{"formula": "hexagonal MgGa2", "sg": "P63/mmc", "xc": "r2SCAN meta-GGA", "colour CIELAB (L*)": 89, "colour CIELAB (a*)": -1, "colour CIELAB (b*)": 1, "colour CIELAB (C*)": 1}
{"formula": "CaAu2Si", "sg": "Cmcm", "xc": "r2SCAN meta-GGA", "colour CIELAB (L*)": 72, "colour CIELAB (a*)": 0.00, "colour CIELAB (b*)": -6, "colour CIELAB (C*)": 6}
{"formula": "Y6Rh5Ga", "sg": "Immm", "xc": "r2SCAN meta-GGA", "colour CIELAB (L*)": 70, "colour CIELAB (a*)": 11, "colour CIELAB (b*)": 6, "colour CIELAB (C*)": 13}
{"formula": "tetragonal Ba2Pd4SnSb3", "sg": "P-4m2", "xc": "r2SCAN meta-GGA", "colour CIELAB (L*)": 74, "colour CIELAB (a*)": 8, "colour CIELAB (b*)": 29, "colour CIELAB (C*)": 30}
{"formula": "tetragonal TaVRhIr", "sg": "I-4m2", "xc": "r2SCAN meta-GGA", "colour CIELAB (L*)": 80, "colour CIELAB (a*)": 0.00, "colour CIELAB (b*)": -3, "colour CIELAB (C*)": 3}
{"formula": "orthorhombic Ni2AuAl", "sg": "Pmmn", "xc": "r2SCAN meta-GGA", "colour CIELAB (L*)": 78, "colour CIELAB (a*)": 1, "colour CIELAB (b*)": 5, "colour CIELAB (C*)": 5}
{"formula": "Sr2Ag3ZnGa4", "sg": "P-4m2", "xc": "r2SCAN meta-GGA", "colour CIELAB (L*)": 86, "colour CIELAB (a*)": -1, "colour CIELAB (b*)": 5, "colour CIELAB (C*)": 5}
{"formula": "CaScBi", "sg": "I4/mmm", "xc": "r2SCAN+rVV10", "colour CIELAB (L*)": 66, "colour CIELAB (a*)": -5, "colour CIELAB (b*)": -7, "colour CIELAB (C*)": 8}
{"formula": "Rh3Cu", "sg": "C2/m", "xc": "r2SCAN meta-GGA", "colour CIELAB (L*)": 91, "colour CIELAB (a*)": 0.00, "colour CIELAB (b*)": 4, "colour CIELAB (C*)": 4}
{"formula": "cubic Tb2MnGa6", "sg": "Fm-3m", "xc": "r2SCAN meta-GGA", "colour CIELAB (L*)": 78, "colour CIELAB (a*)": 1, "colour CIELAB (b*)": 0.00, "colour CIELAB (C*)": 1}
{"formula": "tetragonal Sr2PdPt4Sb3", "sg": "P-4m2", "xc": "r2SCAN meta-GGA", "colour CIELAB (L*)": 75, "colour CIELAB (a*)": 2, "colour CIELAB (b*)": 1, "colour CIELAB (C*)": 2}
{"formula": "trigonal Ca2MgZn6", "sg": "P-3m1", "xc": "r2SCAN meta-GGA", "colour CIELAB (L*)": 92, "colour CIELAB (a*)": -1, "colour CIELAB (b*)": 7, "colour CIELAB (C*)": 7}
{"formula": "rhombohedral Pt3AgB", "sg": "R-3m", "xc": "r2SCAN meta-GGA", "colour CIELAB (L*)": 78, "colour CIELAB (a*)": 4, "colour CIELAB (b*)": 5, "colour CIELAB (C*)": 6}
{"formula": "tetragonal Sc3ZrRu2", "sg": "P4/mmm", "xc": "r2SCAN meta-GGA", "colour CIELAB (L*)": 76, "colour CIELAB (a*)": 2, "colour CIELAB (b*)": 4, "colour CIELAB (C*)": 5}
{"formula": "cubic TiNiIrZn", "sg": "F-43m", "xc": "r2SCAN meta-GGA", "colour CIELAB (L*)": 75, "colour CIELAB (a*)": 0.00, "colour CIELAB (b*)": -1, "colour CIELAB (C*)": 1}
{"formula": "monoclinic Sc2Pd4Au3", "sg": "C2/m", "xc": "r2SCAN meta-GGA", "colour CIELAB (L*)": 76, "colour CIELAB (a*)": -1, "colour CIELAB (b*)": 0.00, "colour CIELAB (C*)": 1}
{"formula": "orthorhombic Ba2SnGe2", "sg": "Cmmm", "xc": "r2SCAN meta-GGA", "colour CIELAB (L*)": 70, "colour CIELAB (a*)": -1, "colour CIELAB (b*)": 0.00, "colour CIELAB (C*)": 1}
{"formula": "tetragonal W2RhIr9", "sg": "P4/mmm", "xc": "r2SCAN meta-GGA", "colour CIELAB (L*)": 86, "colour CIELAB (a*)": 0.00, "colour CIELAB (b*)": 2, "colour CIELAB (C*)": 2}
{"formula": "TiTa3Mo2", "sg": "P4/mmm", "xc": "r2SCAN meta-GGA", "colour CIELAB (L*)": 78, "colour CIELAB (a*)": 2, "colour CIELAB (b*)": 3, "colour CIELAB (C*)": 4}
{"formula": "hexagonal Ca2Ni3Zn", "sg": "P63/mmc", "xc": "r2SCAN meta-GGA", "colour CIELAB (L*)": 79, "colour CIELAB (a*)": 6, "colour CIELAB (b*)": 2, "colour CIELAB (C*)": 6}
{"formula": "tetragonal Mg2RuAl", "sg": "P4mm", "xc": "r2SCAN meta-GGA", "colour CIELAB (L*)": 77, "colour CIELAB (a*)": 3, "colour CIELAB (b*)": 3, "colour CIELAB (C*)": 4}
{"formula": "Sr2Pd3Ge5", "sg": "Ibam", "xc": "r2SCAN meta-GGA", "colour CIELAB (L*)": 79, "colour CIELAB (a*)": 1, "colour CIELAB (b*)": 8, "colour CIELAB (C*)": 8}
{"formula": "tetragonal PrRh2Ge2", "sg": "I4/mmm", "xc": "r2SCAN meta-GGA", "colour CIELAB (L*)": 73, "colour CIELAB (a*)": 4, "colour CIELAB (b*)": 3, "colour CIELAB (C*)": 5}
{"formula": "tetragonal Sr2Pd3AuSi4", "sg": "P-4m2", "xc": "r2SCAN meta-GGA", "colour CIELAB (L*)": 78, "colour CIELAB (a*)": 2, "colour CIELAB (b*)": 14, "colour CIELAB (C*)": 14}
{"formula": "ErAl3", "sg": "R-3m", "xc": "r2SCAN meta-GGA", "colour CIELAB (L*)": 83, "colour CIELAB (a*)": 1, "colour CIELAB (b*)": 0.00, "colour CIELAB (C*)": 1}
{"formula": "tetragonal LaNiCuAs2", "sg": "I-4m2", "xc": "r2SCAN meta-GGA", "colour CIELAB (L*)": 72, "colour CIELAB (a*)": 2, "colour CIELAB (b*)": -1, "colour CIELAB (C*)": 2}
{"formula": "orthorhombic LaInGa", "sg": "Imma", "xc": "r2SCAN meta-GGA", "colour CIELAB (L*)": 72, "colour CIELAB (a*)": 2, "colour CIELAB (b*)": -3, "colour CIELAB (C*)": 4}
{"formula": "hexagonal TmMn2", "sg": "P63/mmc", "xc": "r2SCAN meta-GGA", "colour CIELAB (L*)": 76, "colour CIELAB (a*)": 2, "colour CIELAB (b*)": 3, "colour CIELAB (C*)": 4}
{"formula": "tetragonal LaAg2Si2", "sg": "P4/nmm", "xc": "r2SCAN meta-GGA", "colour CIELAB (L*)": 78, "colour CIELAB (a*)": -1, "colour CIELAB (b*)": 2, "colour CIELAB (C*)": 2}
{"formula": "tetragonal La2Rh4GaSi3", "sg": "P-4m2", "xc": "r2SCAN meta-GGA", "colour CIELAB (L*)": 74, "colour CIELAB (a*)": 5, "colour CIELAB (b*)": 2, "colour CIELAB (C*)": 6}
{"formula": "YAgGa3", "sg": "I-4m2", "xc": "r2SCAN meta-GGA", "colour CIELAB (L*)": 78, "colour CIELAB (a*)": -1, "colour CIELAB (b*)": -2, "colour CIELAB (C*)": 2}
{"formula": "A15 Cr3Ge", "xc": "r2SCAN meta-GGA", "colour CIELAB (L*)": 78, "colour CIELAB (a*)": 1, "colour CIELAB (b*)": -1, "colour CIELAB (C*)": 2}